With r2SCAN+rVV10, we obtain for one NH3 molecule in non-crystalline Si4O5N2 (at one cell's bottleneck, in a ring of 7 Si, 2 N and 5 O atoms, centred 1.79 Å from the nearest atom of the undisturbed glass, closest contact N to Si 1.80 Å, at the transition state) (remark: a learned potential made the glass; bonds of the glass change) a harmonic wavenumber of the guest with the glass held still (highest mode) of 3540 cm-1, a harmonic wavenumber of the guest with the glass held still (2nd highest mode) of 3480 cm-1, a harmonic wavenumber of the guest with the glass held still (3rd highest mode) of 3400 cm-1, a harmonic wavenumber of the guest with the glass held still (4th highest mode) of 1590 cm-1, a harmonic wavenumber of the guest with the glass held still (5th highest mode) of 1520 cm-1 and a harmonic wavenumber of the guest with the glass held still (6th highest mode) of 1410 cm-1.
Calculations on one Kr atom in organosilicate glass (SiCOH) with CH2 as a quarter of its bridges (modelled as Si32C16O48H32) (at one cell's lowest site, centred 3.05 Å from the nearest atom of the undisturbed glass, closest contact Kr to H 3.11 Å, at rest) with r2SCAN+rVV10 (remark: the glass is a bond-switching model) yield a harmonic wavenumber of the guest with the glass held still (highest mode) of 40 cm-1, a harmonic wavenumber of the guest with the glass held still (2nd highest mode) of 20 cm-1 and a harmonic wavenumber of the guest with the glass held still (3rd highest mode) of 10 cm-1.
With r2SCAN+rVV10, we obtain for one CH4 molecule in amorphous SiO2 of ordinary density, built by bond switching (at one cell's bottleneck, in a ring of 7 Si and 7 O atoms, centred 2.22 Å from the nearest atom of the undisturbed glass, closest contact H to O 2.11 Å, at the transition state) (remark: the glass is a bond-switching model) a harmonic wavenumber of the guest with the glass held still (7th highest mode) of 1390 cm-1, a harmonic wavenumber of the guest with the glass held still (8th highest mode) of 1350 cm-1, a harmonic wavenumber of the guest with the glass held still (9th highest mode) of 1340 cm-1, a harmonic wavenumber of the guest with the glass held still (10th highest mode) of 600 cm-1, a harmonic wavenumber of the guest with the glass held still (11th highest mode) of 500 cm-1 and a harmonic wavenumber of the guest with the glass held still (12th highest mode) of 400 cm-1.
Calculations on one NO molecule in hydrogenated amorphous silicon carbonitride (SiCN:H) with 21% H (modelled as Si46N32C26H28) (at one cell's bottleneck, in a ring of 11 Si, 7 C and 4 N atoms, centred 1.89 Å from the nearest atom of the undisturbed glass, closest contact O to H 2.05 Å, at the transition state) with r2SCAN+rVV10 (remark: the glass is a bond-switching model; the search can miss sites where the gas takes an electron or reacts; for the intact gas, which may also react with the glass) yield a harmonic wavenumber of the guest with the glass held still (highest mode) of 1880 cm-1, a harmonic wavenumber of the guest with the glass held still (2nd highest mode) of 290 cm-1, a harmonic wavenumber of the guest with the glass held still (3rd highest mode) of 190 cm-1, a harmonic wavenumber of the guest with the glass held still (4th highest mode) of 110 cm-1 and a harmonic wavenumber of the guest with the glass held still (5th highest mode) of 80 cm-1.
With r2SCAN+rVV10, we obtain for one H2O molecule in amorphous Y2O3 (at one cell's lowest site, centred 2.21 Å from the nearest atom of the undisturbed glass, closest contact H to O 1.43 Å, at rest) (remark: a learned potential made the glass; for the intact gas, which may also react with the glass) a harmonic wavenumber of the guest with the glass held still (7th highest mode) of 430 cm-1, a harmonic wavenumber of the guest with the glass held still (8th highest mode) of 300 cm-1 and a harmonic wavenumber of the guest with the glass held still (9th highest mode) of 260 cm-1.
Calculations on one Cl2 molecule in Si27C18O45H54 supercell representing low-k OSG (SiCOH) with 2 terminal methyls per 3 Si (at the TS, bottleneck of one cell, d(center–nearest atom) = 1.81 Å in the unperturbed host, guest–host d_min = 2.61 Å for Cl···H) with r2SCAN+rVV10 (remark: the glass is a bond-switching model; for the intact gas, which may also react with the glass; a lower path may be missing; the top is approximate, as no saddle converged) yield a harmonic wavenumber of the guest with the glass held still (highest mode) of 560 cm-1, a harmonic wavenumber of the guest with the glass held still (2nd highest mode) of 140 cm-1, a harmonic wavenumber of the guest with the glass held still (3rd highest mode) of 130 cm-1, a harmonic wavenumber of the guest with the glass held still (4th highest mode) of 100 cm-1 and a harmonic wavenumber of the guest with the glass held still (5th highest mode) of 50 cm-1.
Calculations on one NH3 molecule in Si44N62H26 model of a-SiN:H with 20% hydrogen content (energetically preferred site in one glass model, centered 1.89 Å from the nearest atom of the unperturbed network, closest approach H–N at 1.78 Å, guest at rest) with r2SCAN+rVV10 (remark: the glass is a bond-switching model; for the intact gas, which may also react with the glass) yield a harmonic wavenumber of the guest with the glass held still (7th highest mode) of 940 cm-1, a harmonic wavenumber of the guest with the glass held still (8th highest mode) of 830 cm-1, a harmonic wavenumber of the guest with the glass held still (9th highest mode) of 510 cm-1, a harmonic wavenumber of the guest with the glass held still (10th highest mode) of 450 cm-1, a harmonic wavenumber of the guest with the glass held still (11th highest mode) of 410 cm-1 and a harmonic wavenumber of the guest with the glass held still (12th highest mode) of 270 cm-1.
Calculations on one H2 molecule in a-BN with sp² hybridization (at the top of the barrier for crossing a ring of 9 B and 9 N at one periodic cell's bottleneck, centred 2.15 Å from the nearest atom of the undisturbed structure, closest gas–glass contact H–N 1.96 Å) with r2SCAN+rVV10 (remark: the glass is a bond-switching model; for the intact gas, which may also react with the glass) yield a harmonic wavenumber of the guest with the glass held still (highest mode) of 4370 cm-1, a harmonic wavenumber of the guest with the glass held still (2nd highest mode) of 790 cm-1, a harmonic wavenumber of the guest with the glass held still (3rd highest mode) of 430 cm-1, a harmonic wavenumber of the guest with the glass held still (4th highest mode) of 370 cm-1 and a harmonic wavenumber of the guest with the glass held still (5th highest mode) of 310 cm-1.
With r2SCAN+rVV10, we obtain for one CO2 molecule in Si36O75H6 model of amorphous SiO2 with a 1:6 OH-to-Si ratio (energetically preferred site in one glass model, centered 2.92 Å from the nearest atom of the unperturbed network, closest approach O–H at 2.23 Å, guest at rest) (remark: the glass is a bond-switching model) a harmonic wavenumber of the guest with the glass held still (7th highest mode) of 70 cm-1, a harmonic wavenumber of the guest with the glass held still (8th highest mode) of 60 cm-1 and a harmonic wavenumber of the guest with the glass held still (9th highest mode) of 50 cm-1.
Calculations on one HCl molecule in hydrogenated amorphous silicon carbide (SiC:H) with 42% H (modelled as Si40C44H60) (at one cell's bottleneck, centred 1.82 Å from the nearest atom of the undisturbed glass, closest contact H to H 1.23 Å, at the transition state) with r2SCAN+rVV10 (remark: the glass is a bond-switching model; for the intact gas, which may also react with the glass; a lower path may be missing) yield a harmonic wavenumber of the guest with the glass held still (highest mode) of 2240 cm-1, a harmonic wavenumber of the guest with the glass held still (2nd highest mode) of 640 cm-1, a harmonic wavenumber of the guest with the glass held still (3rd highest mode) of 540 cm-1, a harmonic wavenumber of the guest with the glass held still (4th highest mode) of 250 cm-1 and a harmonic wavenumber of the guest with the glass held still (5th highest mode) of 190 cm-1.
Calculations on one Xe atom in methyl-terminated OSG (SiCOH) with Me/Si ≈ 0.33 (Si30C10O55H30 cell) (at the TS, bottleneck of one cell, d(center–nearest atom) = 0.87 Å in the unperturbed host, guest–host d_min = 2.77 Å for Xe···H) with r2SCAN+rVV10 (remark: the glass is a bond-switching model) yield a harmonic wavenumber of the guest with the glass held still (highest mode) of 90 cm-1 and a harmonic wavenumber of the guest with the glass held still (2nd highest mode) of 60 cm-1.
Calculations on one Ar atom in borophosphosilicate glass with a 3:2:14 molar ratio of boron to phosphorus to silicon (model composition Si28B6P4O75) (energetically preferred site in one glass model, centered 3.1 Å from the nearest atom of the unperturbed network, closest approach Ar–O at 3.19 Å, guest at rest) with r2SCAN+rVV10 (remark: the glass is a bond-switching model) yield a harmonic wavenumber of the guest with the glass held still (highest mode) of 100 cm-1, a harmonic wavenumber of the guest with the glass held still (2nd highest mode) of 60 cm-1 and a harmonic wavenumber of the guest with the glass held still (3rd highest mode) of 50 cm-1.